{"compound": "SiO₂ on 4H-SiC(0001) and (000-1) (model 4)", "system": "added F atom (bonded to 1 C at 1.39 Å; 0.4 Å into the amorphous SiO2 from the interface at the Si face (0001) of 4H-SiC) at a regular C-C bond with added 2 F (charge 0; 0.4 Å into the 4H-SiC from the interface at the Si face (0001) of 4H-SiC) in a stack", "method": "PBEsol ΔSCF on HSE06 geometries", "remark": "atoms' shifts narrowly missed their lab check; one small model of the interface; a bond of the stack has broken; the named bond stays whole, and another breaks", "F 1s XPS peak position in binding energy (4H-SiC VBM at zero, calibrated to one measured peak) [eV]": 684.48}
{"compound": "bare (100)-oriented MgO surface", "system": "ordered monolayer of the thiol C10H5F17S (R-SH → RS* + H*, R = 1H,1H,2H,2H-perfluorodecyl, H* on a surface anion)", "method": "rev-vdW-DF2", "remark": "this kind of calculation missed its lab check; at one density or more, protons moved, so the layer isn't quite the equation's product", "surface coverage that minimizes the energy per molecule (out of 2.84, 3.25 and 3.79) [molecules/nm²]": 3.79}